Relaxed structures from a DFT study of one Re atom on free-standing monolayer 1H-WS2 with O in place of one S of the upper face

They can include metastable forms and reference structures, such as a clean host or a free molecule. Learned potentials proposed many of the starting structures, and made any amorphous part.

A slab (OReS53W27, net moment 1 μB), relaxed in r2SCAN+rVV10:
82
Lattice="14.2655 8.2362 0 -14.2655 8.2362 0 0 0 17" pbc="T T F"
S 0.01 0.09 6.454
S -1.608 2.757 6.626
S 1.624 2.796 6.583
S 4.786 2.764 6.648
S 0.01 5.519 6.645
S -11.053 8.247 6.588
S 1.613 13.681 6.615
S -6.339 5.469 6.689
S -3.173 5.482 6.676
S 3.196 5.525 6.664
S 6.363 5.51 6.698
S -7.91 8.229 6.664
S -4.759 8.221 6.677
S -1.573 8.24 6.682
S 7.953 8.246 6.731
S 11.107 8.196 6.726
S 1.6 8.259 6.696
S 4.773 8.259 6.713
S -6.322 10.989 6.691
S -3.172 10.984 6.711
S -0.013 10.982 6.723
S 3.159 10.99 6.716
S 6.343 10.976 6.716
S 9.51 10.953 6.71
S -4.721 13.737 6.749
S 4.769 13.714 6.67
S -1.57 13.713 6.777
W 1.592 0.94 8.085
W 0.091 14.809 8.056
W -1.509 0.928 8.153
W -3.156 3.65 8.24
W 0.014 3.662 8.172
W 3.183 3.672 8.197
W 6.346 3.663 8.243
W -11.108 6.428 8.187
W -7.929 6.405 8.239
W -4.755 6.392 8.244
W -1.577 6.398 8.23
W 1.596 6.409 8.231
W -6.343 9.145 8.24
W -3.177 9.123 8.243
W -9.512 9.16 8.201
W 4.765 6.415 8.257
W 7.931 6.41 8.283
W 0.006 9.145 8.268
W 9.55 9.141 8.293
W 3.175 9.161 8.275
W 6.355 9.157 8.287
W -1.586 11.846 8.318
W -4.758 11.887 8.283
W 1.555 11.912 8.273
W 4.75 11.909 8.265
W 7.932 11.891 8.271
W -3.147 14.61 8.35
O 0.073 0.13 9.236
S 1.582 2.708 9.716
S -11.153 8.267 9.725
S -4.724 2.749 9.832
S -1.523 2.717 9.756
S 4.741 2.741 9.777
S -9.547 5.527 9.794
S -6.345 5.496 9.816
S -3.155 5.479 9.801
S 0.012 5.463 9.773
S 3.169 5.476 9.793
S 6.332 5.482 9.824
S -7.949 8.242 9.789
S -4.766 8.215 9.806
S -1.586 8.21 9.81
S 1.592 8.218 9.822
S 4.76 8.236 9.837
S 11.253 8.245 9.848
S -3.203 10.897 9.835
S -6.358 10.964 9.82
S 3.158 11.009 9.833
S 6.338 10.997 9.839
S 1.489 13.84 9.816
S 9.469 5.48 9.862
S 7.952 8.24 9.853
S 0.014 10.965 9.859
S -1.907 13.424 10.196
Re -0.434 14.989 10.546

A slab (OReS53W27, net moment 3 μB), relaxed in r2SCAN+rVV10:
82
Lattice="14.2655 8.2362 0 -14.2655 8.2362 0 0 0 17" pbc="T T F"
S 0.147 0.085 6.56
S -1.612 2.781 6.741
S 1.647 2.814 6.716
S -11.005 8.258 6.715
S 1.6 13.687 6.74
S 4.8 2.773 6.787
S -9.477 5.474 6.788
S -6.314 5.466 6.839
S 0.001 5.53 6.789
S 3.185 5.536 6.802
S -7.879 8.229 6.802
S 1.575 8.272 6.839
S 4.756 8.262 6.849
S -3.169 5.462 6.851
S 6.352 5.511 6.859
S 9.495 5.483 6.937
S -4.733 8.226 6.85
S 7.949 8.231 6.914
S -1.587 8.252 6.854
S 9.519 10.923 6.897
S -6.318 10.983 6.859
S -3.163 11.006 6.914
S -0.048 11.019 6.896
S 3.145 10.998 6.85
S 6.352 10.974 6.853
S 11.097 8.15 7.034
S -1.66 13.773 7.033
W -1.328 0.9 8.208
W 1.657 0.957 8.227
W 0.113 14.873 8.207
W 0.019 3.663 8.303
W 3.194 3.682 8.336
W -11.084 6.423 8.302
W -9.481 9.163 8.335
W -3.146 3.622 8.415
W 6.337 3.66 8.399
W -7.918 6.402 8.373
W -4.745 6.389 8.41
W -1.574 6.397 8.391
W 1.585 6.416 8.373
W 4.742 6.422 8.401
W -6.334 9.134 8.401
W -3.172 9.135 8.434
W -0.004 9.159 8.424
W 3.159 9.17 8.409
W 6.324 9.159 8.433
W 1.563 11.937 8.414
W 4.752 11.912 8.39
W 7.929 11.891 8.424
W 7.895 6.397 8.47
W 9.493 9.134 8.52
W -4.779 11.877 8.47
W -1.609 11.893 8.521
W 10.989 6.345 8.684
O 0.183 0.105 9.404
S -1.489 2.646 9.878
S 1.6 2.726 9.853
S 4.737 2.736 9.923
S -9.538 5.526 9.919
S 0.016 5.451 9.92
S 3.154 5.482 9.935
S -7.942 8.228 9.935
S -11.105 8.26 9.852
S 1.546 13.861 9.876
S -4.746 2.775 10.01
S -6.35 5.496 9.965
S -3.144 5.465 9.964
S 6.279 5.474 9.987
S -4.764 8.207 9.979
S -1.575 8.209 9.98
S 1.585 8.227 9.965
S 4.725 8.245 9.978
S 7.847 8.236 10.035
S -6.386 10.939 9.987
S -3.21 10.917 10.035
S 0.03 10.976 10.01
S 3.16 11.019 9.963
S 6.32 11.005 9.979
S 9.365 5.408 10.103
Re 12.808 7.399 10.253
S 10.757 8.229 10.44
S -1.762 13.443 10.435

A slab (OReS53W27, net moment 1 μB), relaxed in r2SCAN+rVV10:
82
Lattice="14.2655 8.2362 0 -14.2655 8.2362 0 0 0 17" pbc="T T F"
S 0.002 0.002 6.238
S -1.597 2.744 6.381
S 1.595 2.738 6.379
S 4.759 2.748 6.415
S -4.761 2.758 6.41
S -9.506 5.488 6.403
S -6.342 5.496 6.421
S -3.173 5.487 6.419
S -0.001 5.496 6.404
S 3.169 5.486 6.418
S 6.333 5.487 6.424
S 9.497 5.484 6.408
S -11.097 8.25 6.379
S -7.931 8.239 6.418
S -4.756 8.237 6.428
S -1.589 8.235 6.422
S 1.588 8.233 6.421
S 4.754 8.236 6.428
S 7.918 8.24 6.41
S 11.094 8.257 6.381
S -6.348 10.978 6.424
S -3.171 10.974 6.41
S 0.007 10.971 6.41
S 3.165 10.982 6.419
S 6.337 10.98 6.422
S -1.568 13.716 6.381
S 1.578 13.718 6.381
W -1.512 0.882 7.895
W 1.523 0.88 7.896
W 0.001 3.646 7.944
W -11.108 6.415 7.943
W 11.109 6.414 7.899
W 0.008 14.723 7.895
W -3.164 3.647 7.972
W 3.161 3.644 7.971
W -6.343 3.666 7.981
W 6.337 3.659 7.989
W -7.935 6.409 7.979
W -4.755 6.403 7.987
W -1.584 6.398 7.979
W 1.582 6.397 7.979
W 4.748 6.401 7.987
W 7.923 6.42 7.981
W -6.349 9.148 7.987
W 0.002 9.147 7.981
W -9.529 9.153 7.971
W -3.169 9.154 7.989
W 3.167 9.154 7.987
W 6.342 9.152 7.99
W 9.508 9.157 7.966
W -4.744 11.889 7.98
W -1.581 11.893 7.965
W 1.576 11.909 7.972
W 4.748 11.902 7.979
O 0.001 0.001 8.984
S -4.751 2.745 9.537
S -1.549 2.688 9.504
S 1.552 2.68 9.503
S 4.74 2.737 9.542
S -9.535 5.505 9.531
S -6.348 5.494 9.546
S -3.163 5.473 9.543
S -0.001 5.463 9.531
S 3.159 5.471 9.544
S 6.336 5.494 9.548
S -11.169 8.241 9.503
S -7.949 8.237 9.543
S -4.757 8.235 9.55
S -1.582 8.229 9.546
S 1.584 8.229 9.546
S 7.945 8.24 9.545
S 11.162 8.288 9.542
S -6.34 10.978 9.548
S -3.157 10.998 9.545
S 0.002 10.986 9.537
S 3.158 10.997 9.543
S 6.335 10.989 9.546
S -1.507 13.76 9.543
S 1.553 13.788 9.503
S 9.504 5.488 9.582
S 4.752 8.236 9.55
Re 11.143 6.434 10.762

A slab (OReS53W27, net moment 1 μB), relaxed in r2SCAN+rVV10:
82
Lattice="14.2655 8.2362 0 -14.2655 8.2362 0 0 0 17" pbc="T T F"
Re -1.646 0.952 6.264
S -14.216 8.206 7.344
S -1.602 2.789 7.511
S 11.05 8.229 7.511
S -4.762 2.749 7.591
S 1.597 2.737 7.551
S -9.508 5.489 7.589
S -6.343 5.496 7.607
S -3.181 5.498 7.601
S 0.006 5.501 7.588
S 3.171 5.49 7.601
S 6.337 5.491 7.605
S -7.927 8.239 7.603
S -4.758 8.239 7.612
S -1.588 8.238 7.605
S 1.586 8.238 7.606
S 4.751 8.236 7.612
S 7.913 8.241 7.6
S -11.088 8.252 7.562
S -9.503 10.983 7.596
S -6.342 10.979 7.606
S -3.17 10.98 7.601
S 0.002 10.974 7.596
S 3.167 10.981 7.603
S 6.334 10.98 7.607
S -4.761 13.716 7.587
S -1.573 13.719 7.551
S 1.575 13.712 7.562
W -1.515 0.875 9.097
W 1.531 0.893 9.075
W 0.018 3.639 9.124
W 3.162 3.644 9.148
W -11.113 6.415 9.127
W 9.514 9.164 9.15
W -1.575 11.91 9.148
W -3.143 14.636 9.124
W -0.008 14.699 9.075
W -3.18 3.65 9.15
W -6.342 3.661 9.164
W 6.339 3.66 9.168
W -7.935 6.409 9.164
W -4.757 6.407 9.173
W -1.585 6.399 9.159
W 1.584 6.402 9.164
W 4.752 6.402 9.171
W 7.93 6.409 9.159
W -9.524 9.152 9.156
W -6.346 9.152 9.173
W -3.169 9.155 9.171
W -0.001 9.152 9.168
W 3.166 9.155 9.172
W 6.338 9.151 9.173
W -4.753 11.899 9.164
W 1.577 11.907 9.156
W 4.747 11.902 9.164
O -14.263 8.234 10.143
S -4.748 2.74 10.726
S -1.552 2.682 10.67
S 1.558 2.68 10.688
S 4.74 2.74 10.722
S -9.539 5.507 10.714
S -6.348 5.49 10.73
S -3.162 5.479 10.726
S -0.002 5.465 10.711
S 3.16 5.469 10.725
S 6.346 5.492 10.729
S 9.531 5.505 10.711
S -11.164 8.237 10.687
S -7.946 8.238 10.729
S -4.756 8.239 10.736
S -1.584 8.229 10.729
S 1.581 8.232 10.732
S 4.752 8.234 10.735
S 7.939 8.234 10.725
S 11.167 8.239 10.669
S -6.339 10.986 10.732
S -3.157 11 10.725
S -0.003 10.996 10.722
S 3.158 10.997 10.729
S 6.336 10.987 10.73
S -1.543 13.782 10.688
S 1.549 13.785 10.687

A slab (OReS53W27, net moment 3 μB), relaxed in r2SCAN+rVV10:
82
Lattice="14.2655 8.2362 0 -14.2655 8.2362 0 0 0 17" pbc="T T F"
Re -0.002 1.91 5.871
S -0.001 0.042 7.788
S -1.57 2.721 7.938
S 1.568 2.722 7.939
S -4.761 2.749 7.99
S 4.759 2.748 7.99
S -6.342 5.492 8.001
S -3.175 5.485 7.996
S -0.001 5.497 7.982
S 3.172 5.485 7.995
S 6.34 5.491 8
S -11.091 8.244 7.956
S -7.928 8.238 7.997
S -4.756 8.236 8.005
S -1.588 8.234 8.002
S 1.586 8.234 8.002
S 4.754 8.236 8.005
S 7.926 8.239 7.996
S 11.088 8.244 7.956
S -6.339 10.979 8
S -3.167 10.981 7.997
S -0.001 10.974 7.994
S 3.165 10.981 7.997
S 6.337 10.979 8
S -4.757 13.723 7.984
S -1.569 13.721 7.959
S 1.567 13.721 7.959
S 4.755 13.723 7.984
W -0.001 3.64 9.522
W -12.739 9.115 9.468
W 12.737 9.116 9.469
W -9.528 9.154 9.547
W 9.526 9.154 9.547
W -3.151 14.649 9.523
W 3.149 14.649 9.523
W -0.001 14.707 9.487
W -3.166 3.645 9.555
W 3.164 3.645 9.554
W 6.34 3.66 9.562
W -7.934 6.407 9.557
W -4.756 6.402 9.566
W -1.587 6.394 9.557
W 1.585 6.394 9.557
W 4.754 6.402 9.565
W 7.932 6.407 9.557
W -0.001 9.149 9.563
W -6.345 9.151 9.565
W -3.169 9.153 9.566
W 3.167 9.153 9.566
W 6.343 9.151 9.565
W -4.75 11.9 9.558
W -1.576 11.908 9.551
W 1.574 11.908 9.55
W 4.748 11.9 9.558
W 7.923 11.896 9.562
O 14.265 8.234 10.546
S -4.745 2.738 11.118
S -1.553 2.677 11.081
S 1.551 2.677 11.08
S 4.743 2.739 11.118
S -6.349 5.491 11.125
S -3.165 5.47 11.122
S -0.001 5.462 11.11
S 3.163 5.47 11.122
S 6.346 5.491 11.124
S 9.536 5.505 11.107
S -11.164 8.238 11.082
S -7.948 8.238 11.12
S -4.757 8.235 11.129
S -1.585 8.227 11.124
S 1.583 8.227 11.124
S 4.755 8.235 11.128
S 7.945 8.238 11.119
S 11.161 8.238 11.082
S -6.337 10.985 11.125
S -3.159 10.996 11.122
S -0.001 10.992 11.119
S 3.157 10.996 11.122
S 6.335 10.985 11.125
S 4.727 13.741 11.107
S -1.547 13.783 11.087
S 1.545 13.783 11.087

A slab (OReS53W27, net moment 1 μB), relaxed in r2SCAN+rVV10:
82
Lattice="14.2655 8.2362 0 -14.2655 8.2362 0 0 0 17" pbc="T T F"
S -4.786 2.764 6.603
S -1.585 2.844 6.58
S -6.35 5.51 6.636
S -3.181 5.53 6.633
S 7.883 8.225 6.631
S 11.006 8.185 6.579
S 6.318 10.981 6.635
S 1.587 2.695 6.719
S 4.739 2.75 6.685
S -9.519 5.495 6.652
S 0.006 5.498 6.668
S 3.155 5.466 6.685
S 6.325 5.483 6.667
S -11.114 8.25 6.696
S -7.929 8.249 6.66
S 1.571 8.235 6.673
S 4.728 8.221 6.656
S -4.754 8.265 6.657
S -1.585 8.252 6.669
S -6.346 10.993 6.671
S -3.155 11.006 6.685
S -0.012 10.993 6.688
S 3.154 10.979 6.661
S -4.76 13.716 6.666
S 1.561 13.737 6.699
S -1.54 13.751 6.721
S -0.037 0.022 6.76
W 12.504 9.25 8.075
W -6.354 3.668 8.187
W -3.199 3.684 8.166
W -0.004 3.664 8.233
W 6.333 3.662 8.24
W -11.082 6.399 8.242
W -7.926 6.409 8.212
W -4.764 6.424 8.205
W -1.595 6.413 8.219
W 1.579 6.406 8.24
W 4.743 6.399 8.233
W 7.913 6.41 8.217
W 11.087 6.406 8.232
W 3.161 9.148 8.227
W 6.318 9.15 8.203
W -9.499 9.152 8.242
W -6.341 9.159 8.226
W -3.17 9.164 8.234
W -0.006 9.156 8.242
W 9.472 9.165 8.164
W -4.759 11.9 8.239
W 1.589 11.889 8.245
W 4.751 11.896 8.213
W 3.159 3.645 8.265
W -12.667 9.1 8.305
W -1.578 11.914 8.267
W 0.05 14.66 8.308
S -4.77 2.753 9.741
O -13.748 7.948 9.738
S 1.55 2.713 9.831
S -1.595 2.794 9.813
S -9.49 5.479 9.787
S -6.341 5.488 9.763
S -3.19 5.487 9.761
S -0.012 5.5 9.792
S 3.162 5.49 9.81
S 6.337 5.499 9.794
S 9.493 5.495 9.79
S -11.035 8.217 9.821
S -7.91 8.229 9.79
S -4.758 8.239 9.786
S -1.595 8.233 9.796
S 1.582 8.238 9.801
S 4.751 8.237 9.786
S 11.037 8.218 9.81
S 7.915 8.254 9.76
S -9.506 10.978 9.814
S -6.344 10.982 9.799
S -3.175 10.989 9.81
S 0.004 10.98 9.816
S 3.184 10.972 9.792
S 6.341 10.982 9.763
S 1.631 13.688 9.823
S -1.577 13.776 9.833
Re 13.25 8.806 10.421

A slab (OReS53W27, net moment 3 μB), relaxed in r2SCAN+rVV10:
82
Lattice="14.2655 8.2362 0 -14.2655 8.2362 0 0 0 17" pbc="T T F"
S -1.586 3.057 6.59
S 1.641 2.724 6.837
S -14.145 8.167 6.763
S -9.472 5.48 6.884
S -6.314 5.511 6.894
S -3.186 5.547 6.893
S 3.152 5.5 6.903
S 6.321 5.484 6.926
S 0.016 5.552 6.886
S 10.891 8.119 6.853
S -11.028 8.227 6.867
S -7.877 8.243 6.896
S 4.708 8.227 6.908
S 7.856 8.21 6.925
S -4.718 8.278 6.947
S 1.55 8.269 6.939
S -9.488 10.991 6.896
S 3.151 10.979 6.93
S 6.325 10.982 6.89
S 9.463 10.965 6.869
S 1.621 13.689 6.896
S -1.588 8.285 6.961
S -6.317 10.991 6.954
S -3.127 11.045 7.019
S -0.043 11.036 7.003
S -4.772 13.711 6.995
S -1.589 13.839 7.125
W -1.638 1.064 7.854
W -3.175 3.645 8.374
W 0.018 3.638 8.354
W 3.163 3.649 8.446
W -6.345 3.671 8.445
W -11.045 6.388 8.45
W -12.621 9.113 8.41
W -9.471 9.148 8.447
W 6.328 3.658 8.491
W -7.899 6.408 8.456
W -4.745 6.421 8.482
W -1.585 6.41 8.473
W 1.576 6.414 8.479
W 4.723 6.397 8.479
W 7.87 6.386 8.519
W 3.151 9.15 8.491
W 9.42 9.146 8.489
W -6.327 9.15 8.498
W -3.158 9.18 8.544
W -0.007 9.176 8.535
W 6.284 9.153 8.463
W 1.603 11.908 8.52
W 4.764 11.899 8.464
W -4.768 11.896 8.558
W -1.572 11.97 8.605
W 0.226 14.672 8.561
W 10.924 6.432 8.683
S -1.553 2.486 9.786
O -13.738 8.04 9.782
Re 12.817 8.185 9.831
S 1.553 2.69 9.964
S 4.733 2.731 10.024
S -4.749 2.767 9.99
S -3.155 5.432 10.002
S -0.009 5.42 9.993
S -9.469 5.492 10.023
S -6.33 5.487 10.027
S 3.142 5.464 10.034
S -11.039 8.24 9.994
S -7.917 8.224 10.034
S 4.723 8.228 10.044
S 7.806 8.253 10.043
S 6.343 10.992 10.021
S 6.277 5.477 10.065
S -4.751 8.23 10.074
S -1.58 8.214 10.083
S 1.58 8.227 10.068
S -6.377 10.959 10.079
S -3.164 11.005 10.135
S 0.024 11.007 10.117
S 3.199 10.977 10.054
S 1.72 13.707 10.108
S 9.373 5.425 10.159
S -1.525 13.905 10.188
S 10.591 8.109 10.41

A slab (OReS53W27, net moment 3 μB), relaxed in r2SCAN+rVV10:
82
Lattice="14.2655 8.2362 0 -14.2655 8.2362 0 0 0 17" pbc="T T F"
S 1.825 13.534 6.823
S 0.196 16.261 6.765
S -1.635 3.092 6.907
S -3.186 5.776 6.933
S 10.929 8.08 6.95
S -11.013 8.189 6.933
S 1.522 2.696 6.996
S 4.712 2.72 6.999
S -9.383 5.425 6.958
S 3.136 5.448 7.015
S 6.272 5.437 7.012
S -6.284 5.491 7.008
S 0.001 5.59 7.014
S 7.815 8.144 6.965
S -7.906 8.223 6.988
S 1.603 8.236 7.002
S 4.745 8.175 7.014
S -4.772 8.331 7.01
S -1.567 8.339 7.004
S 3.265 10.893 6.979
S 6.415 10.935 7.006
S -6.392 10.969 7.006
S -3.172 11.009 6.997
S 0.04 10.972 6.975
S -4.879 13.629 6.958
S -1.542 13.695 6.981
S -4.655 2.739 7.093
W 0.377 14.448 8.401
Re 12.871 7.992 8.458
W -12.646 9.013 8.46
W -9.506 9.114 8.543
W 1.686 11.834 8.522
W 4.827 11.848 8.549
W -1.543 11.895 8.536
W -3.357 14.508 8.538
W 3.276 14.553 8.487
W -2.507 1.682 8.555
W 3.111 3.601 8.564
W -6.295 3.658 8.578
W -0.023 3.756 8.558
W -3.152 4.122 8.583
W 7.851 6.338 8.58
W -7.874 6.393 8.554
W 1.588 6.426 8.579
W 4.714 6.354 8.586
W -4.76 6.527 8.583
W -1.592 6.55 8.58
W 9.313 8.987 8.582
W 3.193 9.11 8.572
W 6.321 9.098 8.581
W -6.372 9.171 8.575
W -3.166 9.221 8.578
W 0.038 9.19 8.567
W -7.981 11.859 8.577
W -4.797 11.867 8.571
O 0.289 16.178 9.563
S -1.468 13.796 9.998
S 1.485 2.606 10.064
S -4.67 2.749 10.076
S 3.127 5.428 10.142
S -9.442 5.451 10.1
S -6.312 5.499 10.136
S 0.002 5.569 10.134
S -11.097 8.156 10.064
S -7.939 8.215 10.129
S 1.599 8.249 10.146
S 4.737 8.186 10.149
S -1.557 8.35 10.15
S -9.571 10.926 10.127
S 3.24 10.939 10.12
S -6.388 10.97 10.146
S -3.143 11.04 10.13
S 0.052 11.018 10.11
S 6.389 10.954 10.133
S 1.754 13.638 10.116
S -1.625 3.058 10.216
S 6.276 5.43 10.154
S -3.184 5.775 10.235
S 7.816 8.145 10.2
S 10.973 8.1 10.163
S -4.775 8.338 10.151
S -4.84 13.644 10.173

A slab (OReS53W27, net moment 3 μB), relaxed in r2SCAN+rVV10:
82
Lattice="14.2655 8.2362 0 -14.2655 8.2362 0 0 0 17" pbc="T T F"
S 0.138 16.389 5.784
S -3.161 5.604 5.94
S -11.053 8.226 6.015
S 11.099 8.227 6.027
S -4.768 8.28 6.038
S 0.017 10.94 6.044
S 9.461 10.954 6.036
S 1.64 13.642 5.978
S -1.575 13.683 5.99
S 4.784 13.681 6.042
S -1.667 2.646 6.09
S 1.534 2.718 6.068
S 4.734 2.746 6.091
S -0.018 5.407 6.081
S 3.157 5.446 6.113
S -6.351 5.472 6.051
S 6.339 5.485 6.113
S -7.925 8.236 6.06
S -1.569 8.238 6.053
S 1.594 8.176 6.089
S 4.769 8.197 6.115
S 7.94 8.223 6.102
S 3.198 10.919 6.072
S -6.353 11.001 6.08
S -3.172 10.984 6.051
S 6.356 10.954 6.096
S -4.742 13.727 6.073
Re 12.881 8.895 7.432
W -3.285 3.806 7.514
W -12.715 9.052 7.524
W 0.063 14.63 7.47
W -0.12 3.553 7.643
W -6.319 3.658 7.64
W -7.926 6.396 7.615
W -4.76 6.441 7.576
W -1.597 6.395 7.599
W -9.517 9.135 7.624
W 0.009 9.129 7.626
W -6.345 9.161 7.625
W -3.166 9.158 7.61
W 9.53 9.156 7.646
W -4.741 11.899 7.634
W -1.561 11.887 7.596
W 1.602 11.864 7.6
W 4.763 11.871 7.637
W -3.109 14.646 7.587
W 3.183 14.612 7.568
W 3.121 3.603 7.656
W 1.555 6.343 7.655
W 4.746 6.371 7.679
W 7.951 6.4 7.663
W 3.172 9.11 7.658
W 6.36 9.131 7.673
W -7.937 11.885 7.661
O 0.092 16.333 8.588
S -11.149 8.196 9.139
S 1.576 13.739 9.117
S -1.491 13.759 9.117
S 1.458 2.599 9.169
S -4.658 2.729 9.247
S -0.073 5.392 9.188
S 3.131 5.43 9.226
S -6.327 5.513 9.172
S -3.197 5.544 9.15
S 6.354 5.473 9.229
S -7.932 8.224 9.185
S -4.753 8.245 9.17
S -1.587 8.223 9.172
S 1.565 8.19 9.209
S 4.758 8.211 9.233
S 7.966 8.226 9.227
S 11.247 8.296 9.184
S -9.542 10.943 9.212
S -6.33 10.978 9.204
S -3.14 10.986 9.179
S 0.012 10.974 9.171
S 3.165 10.964 9.197
S 6.359 10.982 9.213
S -4.683 13.739 9.187
S 4.745 13.722 9.171
W -2.16 2.315 9.289
S -1.425 2.875 11.216

A slab (OReS53W27, net moment 3 μB), relaxed in r2SCAN+rVV10:
82
Lattice="14.2655 8.2362 0 -14.2655 8.2362 0 0 0 17" pbc="T T F"
S -13.98 8.071 6.458
S -10.974 8.218 6.723
S 1.661 13.629 6.723
S 4.76 2.749 6.814
S 1.539 2.773 6.842
S -9.427 5.442 6.802
S 3.173 5.47 6.84
S -7.872 8.209 6.817
S 1.588 8.229 6.826
S 3.22 10.948 6.816
S -6.333 10.982 6.826
S -3.151 10.988 6.84
S -0.002 10.975 6.814
S -1.632 13.752 6.842
S -6.288 5.436 6.921
S -0.02 5.455 6.922
S 6.357 5.498 6.863
S 9.531 5.525 6.922
S -4.73 8.222 6.864
S -1.583 8.217 6.863
S 4.779 8.22 6.863
S 6.413 10.963 6.92
S -3.163 5.455 6.967
S 7.959 8.247 6.966
S -4.699 2.712 7.123
S -1.637 2.763 7.062
S 11.053 8.271 7.063
Re -1.224 0.706 8.166
W -12.619 9.053 8.224
W 0.115 14.637 8.224
W -11.045 6.376 8.3
W 3.164 3.625 8.393
W -7.904 6.397 8.41
W 1.608 6.416 8.405
W 4.747 6.38 8.418
W -9.474 9.134 8.354
W 3.172 9.141 8.396
W -6.331 9.153 8.396
W -3.153 9.17 8.418
W 0.011 9.162 8.394
W -7.929 11.88 8.394
W -4.753 11.87 8.405
W -1.558 11.919 8.393
W 1.617 11.873 8.354
W 4.772 11.882 8.41
W -0.012 3.664 8.541
W -4.756 6.438 8.479
W -1.58 6.438 8.481
W 7.899 6.385 8.481
W 11.085 6.414 8.541
W 6.311 9.135 8.479
W -6.343 3.661 8.557
W -3.178 3.781 8.717
W 9.401 9.096 8.717
O -14.029 8.099 9.301
W -2.404 1.388 9.947
S 1.601 2.589 9.931
S -9.524 5.498 9.938
S -11.094 8.196 9.865
S -9.515 10.943 9.942
S 0.031 11.004 9.942
S 1.62 13.745 9.865
S -1.442 13.79 9.931
S 3.165 5.447 9.969
S 6.299 5.436 9.995
S -6.367 5.545 10.047
S 0.079 5.586 10.009
S -7.926 8.24 9.952
S 4.696 8.204 9.993
S -4.758 8.302 9.993
S -1.559 8.298 9.996
S 1.592 8.253 9.962
S -6.352 10.966 9.962
S -3.136 11.007 9.969
S 3.165 10.979 9.952
S 6.279 10.976 10.047
S -4.799 13.611 10.008
S -3.199 5.687 10.124
S 7.74 8.162 10.124
S -4.825 2.784 10.237
S -1.48 3.368 10.542
S 10.608 7.834 10.542

A slab (OReS53W27, net moment 3 μB), relaxed in r2SCAN+rVV10:
82
Lattice="14.2655 8.2362 0 -14.2655 8.2362 0 0 0 17" pbc="T T F"
S -14.063 8.12 6.695
S -1.555 3.117 6.777
S 10.78 8.021 6.767
S -11.031 8.242 6.942
S 1.613 13.668 6.941
S -4.773 2.756 6.975
S 1.601 2.756 7.001
S 4.759 2.754 7.016
S -9.487 5.477 6.97
S -6.335 5.505 6.987
S 0.032 5.544 7.031
S 3.167 5.489 7.03
S 6.32 5.477 7.025
S -3.185 5.567 6.996
S -7.906 8.243 6.999
S 1.582 8.245 7.029
S 4.729 8.218 7.02
S 7.85 8.211 6.997
S -4.752 8.267 7.02
S -1.584 8.26 7.026
S -6.349 10.98 7.029
S -3.17 10.986 7.03
S -0.006 10.974 7.016
S 3.174 10.962 7
S 6.33 10.97 6.987
S -4.787 13.672 7.031
S -1.587 13.709 7.001
Re 12.583 9.2 7.355
W -6.348 3.664 8.538
W -3.178 3.717 8.521
W -11.083 6.399 8.51
W -12.64 9.101 8.472
W 9.459 9.129 8.52
W 0.065 14.633 8.471
W 3.166 3.648 8.583
W 0.008 3.688 8.567
W 6.332 3.655 8.594
W -7.922 6.405 8.551
W -4.764 6.431 8.568
W -1.586 6.433 8.583
W 1.595 6.425 8.6
W 4.744 6.396 8.595
W 7.9 6.392 8.582
W -9.499 9.141 8.558
W 6.313 9.147 8.568
W -6.345 9.153 8.586
W -3.167 9.166 8.595
W 0.001 9.162 8.593
W 3.166 9.154 8.586
W -4.767 11.878 8.6
W -1.577 11.907 8.583
W 1.599 11.892 8.558
W 4.757 11.894 8.551
W -3.192 14.623 8.567
W 12.862 9.041 9.582
O -14.011 8.09 9.653
S -4.754 2.744 10.066
S 1.566 2.67 10.098
S -9.519 5.496 10.101
S -6.348 5.484 10.117
S -3.192 5.512 10.121
S 0.012 5.51 10.141
S -11.109 8.218 10.084
S -7.934 8.22 10.133
S -4.76 8.243 10.15
S 4.746 8.237 10.15
S 7.895 8.244 10.12
S -9.52 10.959 10.143
S 0.014 11.002 10.143
S 3.18 10.997 10.133
S 6.342 10.992 10.118
S -4.767 13.707 10.14
S 1.595 13.748 10.085
S -1.53 13.783 10.096
S 3.164 5.472 10.162
S 6.33 5.484 10.16
S -1.584 8.248 10.16
S 1.587 8.254 10.162
S -6.354 10.97 10.162
S -3.157 10.996 10.161
S -1.61 2.98 10.301
S 10.873 8.139 10.305
